Simulation summary

cubic Al1 Sc1 (Pm-3m), solute Be atoms, element-rich limits at μ_i = μ_i(pure element) or where a vacancy formation energy reaches zero, other compounds neglected
functional: DFT (r2SCAN)
remark: this method missed its lab check; may not be converged with the cell's size; this route is in doubt
equilibrium activation energy of diffusion by Sc vacancies, from its most stable site (Sc-rich): 4.65 eV
equilibrium activation energy of diffusion by Sc vacancies, from its most stable site (Al-rich): 1.74 eV